First-principles data

We ran r²SCAN on tetragonal Ca2Pt4SbSi3 (P-4m2) and found that its ⟨q_Bader⟩(Ca) is 1.45 e, its ⟨q_Bader⟩(Pt) is -1.44 e, its ⟨q_Bader⟩(Si) is 0.80 e and its ⟨q_Bader⟩(Sb) is 0.46 e. When YMnW2O8 (P-1) is calculated with r2SCAN+U, the effective hole mass at 13 degrees from the direction perpendicular to the a–c plane is 5.8 m_e, the hole effective mass m_h* at 14° from the (100) normal is 8.3 m_e and the hole eff. mass (3° from c) is 35 m_e. When rhombohedral Cl8Mn3Na2 (R-3m) is calculated with r2SCAN+U, the mean Mn spin moment together with the spin it induces in its surroundings is 5 μ_B. When tetragonal GaNi2V (P4/mmm) is calculated with r²SCAN, the Ni 3d partial density of states at the Fermi level per eV per Ni atom is 0.39, the V 3d partial density of states at the Fermi level per eV per V atom is 0.88, the Ga 4s partial density of states at the Fermi level per eV per Ga atom is 0.018 and the Ga 4p partial density of states at the Fermi level per eV per Ga atom is 0.15. We ran r2SCAN+rVV10 on monoclinic Ag2GaSe3 (Cc) and found that its average volume of silver atoms by Bader partitioning is 22.5 Å^3, its average volume of gallium atoms by Bader partitioning is 14.7 Å^3 and its average volume of selenium atoms by Bader partitioning is 29.6 Å^3. We ran HSE06 on K2B4O5(OH)4·H2O (P-1) and found that its calculated band-gap energy is 7.10 eV. We ran r2SCAN+rVV10 shifted to the HSE06 gap on monoclinic AlLaTe2 (Pm) and found that its static index of refraction (electronic only) is 3.86, its high-frequency dielectric constant ε_∞ is 14.9, its n(589 nm) is 4.13, its long-wavelength birefringence is 0.832, its birefringence at 589 nm is 1.407 and its direct absorption onset at α = 1 μm⁻¹ is 0.93 eV. When Pt5As2 (C2/c) is calculated with r²SCAN, the Pt 5d partial density of states at the Fermi level per eV per Pt atom is 0.41, the As 4s partial density of states at the Fermi level per eV per As atom is 0.081 and the As 4p partial density of states at the Fermi level per eV per As atom is 0.29. When tetragonal AgCo2Zn9 (P4/mmm) is calculated with r²SCAN, the electric field gradient (EFG) V_zz at cobalt nuclei is 2.07 ×10²¹ V/m², the Co-site field-gradient asymmetry parameter is 0.00, the absolute value of eQV_zz/h at the cobalt nucleus is 21.0 MHz, the position of the highest-frequency peak in the cobalt NQR spectrum is 4.50 MHz, the electric field gradient (EFG) V_zz at silver nuclei is 1.44 ×10²¹ V/m² and the Ag-site field-gradient asymmetry parameter is 0.00. When monoclinic PTe5Y6 (C2/m) is calculated with r2SCAN+rVV10, the C11 is 110 GPa, the C12 is 38.1 GPa, the C13 is 50.7 GPa, the C22 is 108 GPa, the C23 is 50.3 GPa and the C33 is 95.6 GPa. When tetragonal Ca3LaPt4 (P4/mmm) is calculated with r²SCAN, the electric field gradient (EFG) V_zz at lanthanum nuclei is 1.44 ×10²¹ V/m², the La-site field-gradient asymmetry parameter is 0.00, the absolute value of eQV_zz/h at the lanthanum nucleus is 7.15 MHz and the position of the highest-frequency peak in the lanthanum NQR spectrum is 1.53 MHz. When orthorhombic Ag5Ca6Zn (Cmmm) is calculated with r²SCAN, the E_f is -0.26 eV atom⁻¹. We ran r2SCAN+rVV10 on orthorhombic Co2La5Te2 (Cmcm) and found that its n(La 5d) per atom summed over filled states is 2.3, its band center ε_5d − E_F of occupied La states is -1.88 eV, its n(La 4f) per atom summed over filled states is 0.2, its band center ε_4f − E_F of occupied La states is -1.60 eV, its n(Co 3d) per atom summed over filled states is 7.8 and its band center ε_3d − E_F of occupied Co states is -2.28 eV. We ran r2SCAN+rVV10 on orthorhombic NbSbTe4 (Cmc21) and found that its intraband plasma frequency is 1.28 eV, its rms band velocity at the Fermi level is 3.07 ×10⁵ m/s, its ρλ is 105 ×10⁻¹⁶ Ω m², its lowest plasma frequency ω_p is 0.78 eV, its max. plasma freq. is 1.48 eV and its ρλ product along the best axis is 85.4 ×10⁻¹⁶ Ω m². When triclinic F6InPd (P-1) is calculated with r²SCAN, the C45 is -0.2 GPa, the C46 is 2.9 GPa and the C56 is 19.3 GPa. When tetragonal Al2Pd3Sc (P4/mmm) is calculated with r²SCAN, the volume-normalised absorption cross-section of a small spherical particle in water over 400–700 nm is 28 μm²/μm³ and the volume-normalised absorption cross-section of a small spherical particle in water over 700–1350 nm is 4.8 μm²/μm³. When tetragonal Hf2P2Sc (P4/mbm) is calculated with r²SCAN, the average volume of scandium atoms by Bader partitioning is 11.7 Å^3, the average volume of hafnium atoms by Bader partitioning is 16.0 Å^3 and the average volume of phosphorus atoms by Bader partitioning is 21.5 Å^3. When YMoB3 (P21/m) is calculated with r²SCAN, the unscreened plasma energy of the conduction electrons is 3.41 eV, the smallest principal value of unscreened ħω_p is 3.01 eV, the ħω of the lowest plasmon is 19.55 eV, the fraction of incident sunlight absorbed by an opaque specimen is 47 %, the luminous transmittance of a 10 nm thick film is 27 % and the hyperbolic bandwidth is 0.00 eV. When tetragonal ordered Na0.5Li0.5GaSe2 (I-4) is calculated with r2SCAN+rVV10 shifted to the HSE06 gap, the static index of refraction (electronic only) is 2.29, the high-frequency dielectric constant ε_∞ is 5.25, the n(589 nm) is 2.42, the long-wavelength birefringence is 0.034, the birefringence at 589 nm is 0.022 and the reciprocal dispersive power is 13. When C4H4CdN6S4 (C2/c) is calculated with r2SCAN+rVV10, the pressure coefficient of the band gap dE_g/dP is -117 meV/GPa, the calculated band gap volume deformation potential is 2.37 eV, the calculated direct band gap deformation potential ∂E_g,dir/∂ln V is 2.05 eV and the K is 20.3 GPa. We ran r²SCAN on Li3Ca2OsO6 (C2/m) and found that its atomisation energy per atom including spin-orbit effects is 5.06 eV atom⁻¹. When tetragonal GaRu2 (I4/mmm) is calculated with r²SCAN, the E_f is -0.15 eV atom⁻¹. When monoclinic CdGeO3 (cadmium metagermanate) (C2/c) is calculated with HSE06, the calculated band-gap energy is 3.26 eV. When orthorhombic BiS2Sr4 (Cmcm) is calculated with r2SCAN+rVV10 shifted to the HSE06 gap, the static index of refraction (electronic only) is 2.83, the high-frequency dielectric constant ε_∞ is 7.98, the n(589 nm) is 2.64, the long-wavelength birefringence is 0.204, the birefringence at 589 nm is 0.249 and the direct absorption onset at α = 1 μm⁻¹ is 0.88 eV.